the gas-phase dissociative electron attachment e⁻ + PPhCl2 → PPhCl + Cl⁻ was studied in CCSD(T)//ωB97X-D3(BJ) (remark: not checked against measurements), where its 0 K thermochemical limit for the reaction equals -0.28 eV. Within LDA, polar Pca2₁ Hf₀.₅Zr₀.₅O₂ with cation-site fractions of 12.5% Al and 6.25% Mo (unstressed, disorder represented by a single Hf₁₃Zr₁₃Al₄Mo₂O₆₄ quasirandom cell) (remark: not checked against measurements; uncertain, as one strain is very soft) is found to have a VRH bulk modulus of 161 GPa and a G_VRH of 83 GPa.